First-principles data

ordered In0.5Al0.5Se [I4/mcm, No. 140] was studied in PBEsol, where its C33 equals 91.13 GPa, its C44 equals 23.38 GPa, its highest Gamma-point phonon wavenumber of the calculated cell equals 424.2 1/cm, its Poisson's ratio (Voigt–Reuss–Hill average) equals 0.221, its speed of sound (longitudinal, polycrystalline) equals 3.640 km/s and its S-wave velocity of the polycrystalline material equals 2.178 km/s.
SrLi2O2 [I41/amd] was studied in PBEsol, where its C33 equals 178.1 GPa, its C44 equals 40.17 GPa, its Poisson's ratio (Voigt–Reuss–Hill average) equals 0.263, its speed of sound (longitudinal, polycrystalline) equals 6.155 km/s, its S-wave velocity of the polycrystalline material equals 3.491 km/s and its elastic Debye temperature θD equals 486.1 K.
Within PBEsol, Ti5MoAl2C4 [P-3m1] is found to have a C33 of 312.3 GPa, a C44 of 138.8 GPa, a Poisson's ratio (Voigt–Reuss–Hill average) of 0.190, a speed of sound (longitudinal, polycrystalline) of 8.576 km/s, a S-wave velocity of the polycrystalline material of 5.305 km/s and an elastic Debye temperature θD of 753.0 K.
Within PBEsol, the scandium nickel gallium germanide Sc3NiGa3Ge2 [P-62m, No. 189] is found to have a C33 of 191.8 GPa, a C44 of 86.63 GPa, a Poisson's ratio (Voigt–Reuss–Hill average) of 0.258, a speed of sound (longitudinal, polycrystalline) of 5.418 km/s, a S-wave velocity of the polycrystalline material of 3.093 km/s and an elastic Debye temperature θD of 402.6 K.
Within LDA, ordered Rb2Se0.5Te0.5 [R-3m, No. 166] is found to have a C33 of 24.59 GPa, a C44 of 6.79 GPa, a Poisson's ratio (Voigt–Reuss–Hill average) of 0.351, a speed of sound (longitudinal, polycrystalline) of 2.740 km/s, a S-wave velocity of the polycrystalline material of 1.311 km/s and an elastic Debye temperature θD of 125.2 K.
Within HSE06, Cr2HfSiC4 [P3m1, No. 156] is found to have a C33 of 337.1 GPa, a C44 of 26.03 GPa, a Poisson's ratio (Voigt–Reuss–Hill average) of 0.382, a speed of sound (longitudinal, polycrystalline) of 6.457 km/s, a S-wave velocity of the polycrystalline material of 2.818 km/s and an elastic Debye temperature θD of 421.6 K.
Within HSE06, Hf2Ti3Mn intermetallic [R-3m, No. 166] is found to have a C33 of 218.7 GPa, a C44 of 39.25 GPa, a Poisson's ratio (Voigt–Reuss–Hill average) of 0.318, a speed of sound (longitudinal, polycrystalline) of 4.779 km/s, a S-wave velocity of the polycrystalline material of 2.468 km/s and an elastic Debye temperature θD of 317.6 K.
Within PBEsol, Ti3NbCN3 [P3m1, No. 156] is found to have a C33 of 733.2 GPa, a C44 of 79.30 GPa, a largest atomic spin magnetic moment of 0.199 μB, a Poisson's ratio (Voigt–Reuss–Hill average) of 0.281, a speed of sound (longitudinal, polycrystalline) of 8.762 km/s and a S-wave velocity of the polycrystalline material of 4.838 km/s.
Within PBEsol, Ti2NbB2 [P4/mbm] is found to have a C33 of 323.4 GPa, a C44 of 123.9 GPa, a Poisson's ratio (Voigt–Reuss–Hill average) of 0.244, a speed of sound (longitudinal, polycrystalline) of 7.906 km/s, a S-wave velocity of the polycrystalline material of 4.599 km/s and an elastic Debye temperature θD of 668.2 K.
SrCa2LaIr [P4/mmm] was studied in PBEsol, where its C33 equals 107.9 GPa, its C44 equals 16.96 GPa, its isotropically averaged Drude plasma energy equals 3.028 eV, its intraband plasma frequency ωp (E ∥ ab) equals 2.985 eV, its free-carrier plasma energy in the c direction equals 3.111 eV and its product of resistivity and electron mean free path, averaged over directions equals 22.89 10⁻¹⁶ Ω m².
Within PBEsol, the barium magnesium silver silicide BaMg2AgSi [I4mm, No. 107] is found to have a C33 of 73.74 GPa, a C44 of 30.68 GPa, an isotropically averaged Drude plasma energy of 4.008 eV, an intraband plasma frequency ωp (E ∥ ab) of 3.727 eV, a free-carrier plasma energy in the c direction of 4.518 eV and a product of resistivity and electron mean free path, averaged over directions of 18.63 10⁻¹⁶ Ω m².
MgNaAsO4 [I-4, No. 82] was studied in PBEsol, where its C33 equals 50.95 GPa, its C44 equals 19.84 GPa, its Poisson's ratio (Voigt–Reuss–Hill average) equals 0.327, its speed of sound (longitudinal, polycrystalline) equals 4.888 km/s, its S-wave velocity of the polycrystalline material equals 2.477 km/s and its elastic Debye temperature θD equals 332.7 K.
Within vdW-DF2, MgLaPt2Zn2 intermetallic [P-3m1, No. 164] is found to have a C33 of 104.1 GPa, a C44 of 23.58 GPa, a Poisson's ratio (Voigt–Reuss–Hill average) of 0.374, a speed of sound (longitudinal, polycrystalline) of 3.450 km/s, a S-wave velocity of the polycrystalline material of 1.549 km/s and an elastic Debye temperature θD of 187.7 K.
RbKMgGeO4 [I-4] was studied in PBEsol, where its C33 equals 55.08 GPa, its C44 equals 22.40 GPa, its highest Gamma-point phonon wavenumber of the calculated cell equals 772.5 1/cm, its mixing enthalpy with respect to I-4 K2MgGeO4 and I-4 Rb2MgGeO4 equals 10.28 meV per atom, its Poisson's ratio (Voigt–Reuss–Hill average) equals 0.340 and its speed of sound (longitudinal, polycrystalline) equals 4.803 km/s.
Within HSE06, the platinum palladium nickel silicide PtPdNi2Si2 [P4mm, No. 99] is found to have a C33 of 389.2 GPa, a C44 of 89.92 GPa, a Poisson's ratio (Voigt–Reuss–Hill average) of 0.331, a speed of sound (longitudinal, polycrystalline) of 5.606 km/s, a S-wave velocity of the polycrystalline material of 2.820 km/s and an elastic Debye temperature θD of 406.0 K.
Within rVV10, Ti3S2Se4 [P-3m1, No. 164] is found to have a C33 of 46.44 GPa, a C44 of 13.60 GPa and a Poisson's ratio (Voigt–Reuss–Hill average) of 0.247.